Calculated properties

formula, symmetry, case, functional, ΔE_ads(CO) at the HSE06 level [eV]
titanium molybdenum boride Ti3Mo3B4, "Amm2, #38", (122) face, the study of adsorption in HSE06 (starting from r²SCAN's structures), -2.304
gallium aluminum antimonide GaAlSb2, "P-4m2, #115", "(112) face, slab: large", the study of adsorption in HSE06 (starting from r²SCAN's structures), -0.53
anti-Ruddlesden-Popper Ca4Sb2O(001), -, -, the study of adsorption in HSE06 (starting from r²SCAN's structures), -0.33
lanthanum beryllium aluminum sulfide La3BeAlS7, "P63, #173", (10-10) face, the study of adsorption in HSE06 (starting from r²SCAN's structures), -0.51
MoGeAs(20-1), "C2/m, #12", -, the study of adsorption in HSE06 (starting from r²SCAN's structures), -1.126
NaLiZnTe2, P3m1, (11-20) surface, the study of adsorption in HSE06 (starting from r²SCAN+rVV10's structures), -0.29
orthorhombic CaTiO3(001), -, -, the study of adsorption in HSE06 (starting from r²SCAN's structures), -0.20
Mn2Sb3O6Br(010), "P2/c, #13", -, the study of adsorption in HSE06 (starting from r²SCAN's structures), 0.00